First-principles data

Within GGA-PBEsol, CoPtSi (space group F-43m) is found to have an elastic constant C44 of 60.99 GPa, a Poisson's ratio (Hill average) of 0.341, a longitudinal speed of sound in a polycrystal of 5.318 km/s, a transverse speed of sound in a polycrystal of 2.613 km/s and an elastic Debye temperature of 366.9 K.
Within HSE, RbScPo2 (space group R-3m) is found to have an elastic constant C44 of 17.46 GPa, a Poisson's ratio (Hill average) of 0.252, a longitudinal speed of sound in a polycrystal of 2.846 km/s, a transverse speed of sound in a polycrystal of 1.640 km/s and an elastic Debye temperature of 163.0 K.
Within PET-OMat-S (machine-learned potential), Ta2Nb2V3C7 (space group R-3m) is found to have an elastic constant C44 of 201.2 GPa and a Poisson's ratio (Hill average) of 0.242.
Within PET-OMat-S (machine-learned potential), CaPdAuGa2 (space group P4/nmm) is found to have an elastic constant C44 of 26.21 GPa, a Poisson's ratio (Hill average) of 0.399, a longitudinal speed of sound in a polycrystal of 3.411 km/s, a transverse speed of sound in a polycrystal of 1.401 km/s and an elastic Debye temperature of 173.7 K.
Ba2AuSb (space group P4/mmm) was studied in SevenNet-0 (machine-learned potential), where its elastic constant C44 equals 8.29 GPa and its Poisson's ratio (Hill average) equals 0.361.
SbAsP6 (space group R3) was studied in HSE, where its elastic constant C44 equals 39.64 GPa, its energy of mixing from AsP3 and SbP3 in the R3 structure equals 9.903 meV/atom, its Poisson's ratio (Hill average) equals 0.266, its longitudinal speed of sound in a polycrystal equals 4.307 km/s, its transverse speed of sound in a polycrystal equals 2.432 km/s and its elastic Debye temperature equals 289.4 K.
Within PET-MAD-S 1.6 (machine-learned potential), Cs2MgBr4 (space group I4/mmm) is found to have an elastic constant C44 of 3.77 GPa, a Poisson's ratio (Hill average) of 0.304, a longitudinal speed of sound in a polycrystal of 2.618 km/s, a transverse speed of sound in a polycrystal of 1.389 km/s and an elastic Debye temperature of 138.8 K.
Rb2Li2SeTe (space group P4mm) was studied in PET-OMat-S (machine-learned potential), where its elastic constant C44 equals 10.50 GPa, its Poisson's ratio (Hill average) equals 0.239, its longitudinal speed of sound in a polycrystal equals 3.121 km/s, its transverse speed of sound in a polycrystal equals 1.827 km/s and its elastic Debye temperature equals 193.9 K.
Sc3RhIn3Sn2 (space group P-62m) was studied in PET-OMAD-S (machine-learned potential), where its elastic constant C44 equals 42.10 GPa, its Poisson's ratio (Hill average) equals 0.326, its longitudinal speed of sound in a polycrystal equals 4.131 km/s, its transverse speed of sound in a polycrystal equals 2.100 km/s and its elastic Debye temperature equals 252.1 K.
Ir5Co9 (space group P3m1) was studied in PET-OMat-S (machine-learned potential), where its elastic constant C44 equals 90.23 GPa and its Poisson's ratio (Hill average) equals 0.259.
9R-BaGeO3 (space group R-3m) was studied in SevenNet-0 (machine-learned potential), where its elastic constant C44 equals 38.96 GPa, its highest zone-centre vibration of the computed cell equals 642.5 cm⁻¹, its Poisson's ratio (Hill average) equals 0.274, its longitudinal speed of sound in a polycrystal equals 5.306 km/s, its transverse speed of sound in a polycrystal equals 2.960 km/s and its elastic Debye temperature equals 410.2 K.
Within HSE, Cs3Ag3As2 (space group R-3m) is found to have an elastic constant C44 of 8.25 GPa, a Poisson's ratio (Hill average) of 0.331, a longitudinal speed of sound in a polycrystal of 2.288 km/s, a transverse speed of sound in a polycrystal of 1.151 km/s and an elastic Debye temperature of 118.6 K.
Within PET-OMAD-S (machine-learned potential), Cd4HgSTe4 (space group R3m) is found to have an elastic constant C44 of 11.58 GPa, a Poisson's ratio (Hill average) of 0.356, a longitudinal speed of sound in a polycrystal of 3.147 km/s, a transverse speed of sound in a polycrystal of 1.488 km/s and an elastic Debye temperature of 156.5 K.
Within SevenNet-0 (machine-learned potential), Sc5Ni4Zn (space group P4/mmm) is found to have an elastic constant C44 of 19.87 GPa, a Poisson's ratio (Hill average) of 0.404, a longitudinal speed of sound in a polycrystal of 4.772 km/s, a transverse speed of sound in a polycrystal of 1.917 km/s and an elastic Debye temperature of 254.5 K.
Within MACE-MPA-0 (machine-learned potential), Ti6ZnAs2 (space group P-62m) is found to have an elastic constant C44 of 85.52 GPa, a Poisson's ratio (Hill average) of 0.330, a longitudinal speed of sound in a polycrystal of 6.399 km/s, a transverse speed of sound in a polycrystal of 3.227 km/s and an elastic Debye temperature of 425.9 K.
HfFe2Ge (space group Fm-3m) was studied in r²SCAN, where its elastic constant C44 equals 121.5 GPa, its Poisson's ratio (Hill average) equals 0.257, its longitudinal speed of sound in a polycrystal equals 5.746 km/s, its transverse speed of sound in a polycrystal equals 3.288 km/s and its elastic Debye temperature equals 461.9 K.
Within DFT-LDA, CdBiO3 (space group R3) is found to have an elastic constant C44 of 31.20 GPa, a Poisson's ratio (Hill average) of 0.359, a longitudinal speed of sound in a polycrystal of 4.373 km/s, a transverse speed of sound in a polycrystal of 2.053 km/s and an elastic Debye temperature of 284.4 K.
Within MACE-MPA-0 (machine-learned potential), Sr2RhCoSi2 (space group P-4m2) is found to have an elastic constant C44 of 22.10 GPa and a Poisson's ratio (Hill average) of 0.247.
Zr2TaSi2 (space group P4/mbm) was studied in SevenNet-l3i5 (machine-learned potential), where its elastic constant C44 equals 78.11 GPa, its Poisson's ratio (Hill average) equals 0.297, its longitudinal speed of sound in a polycrystal equals 5.607 km/s, its transverse speed of sound in a polycrystal equals 3.012 km/s and its elastic Debye temperature equals 384.0 K.
Fe4IrAl5 (space group P4/mmm) was studied in r²SCAN (remark: doubtful: it relaxed to a cell whose proportions differ from the given one's by over 8%), where its elastic constant C44 equals 96.19 GPa and its largest spin moment on one atom equals 2.030 μB.
Within optB88-vdW, ilmenite-type LiNbO3 (space group R-3) is found to have an elastic constant C44 of 23.29 GPa, a Poisson's ratio (Hill average) of 0.290, a longitudinal speed of sound in a polycrystal of 5.638 km/s, a transverse speed of sound in a polycrystal of 3.066 km/s and an elastic Debye temperature of 453.6 K. Experimentally, LiNbO3 (R3c) has a Poisson's ratio of 0.25, a longitudinal speed of sound of 6570 m/s, a transverse speed of sound of 3.57 km/s and a Debye temperature of 571 K (single crystal, from elastic constants, niobium-rich crystal, from measured elastic constants).
Within PET-OMat-S (machine-learned potential), MnCo2Al3 (space group P4/mmm) is found to have an elastic constant C44 of 136.8 GPa, a Poisson's ratio (Hill average) of 0.262, a longitudinal speed of sound in a polycrystal of 6.896 km/s, a transverse speed of sound in a polycrystal of 3.915 km/s and an elastic Debye temperature of 565.1 K.
Sc4RuCo (space group I422) was studied in MACE-MPA-0 (machine-learned potential), where its elastic constant C44 equals 15.63 GPa, its Poisson's ratio (Hill average) equals 0.347, its longitudinal speed of sound in a polycrystal equals 4.783 km/s, its transverse speed of sound in a polycrystal equals 2.313 km/s and its elastic Debye temperature equals 290.4 K.
Cd4HgS4Se (space group R3m) was studied in PET-OMAD-S (machine-learned potential), where its elastic constant C44 equals 13.16 GPa, its Poisson's ratio (Hill average) equals 0.377, its longitudinal speed of sound in a polycrystal equals 3.756 km/s, its transverse speed of sound in a polycrystal equals 1.670 km/s and its elastic Debye temperature equals 190.6 K.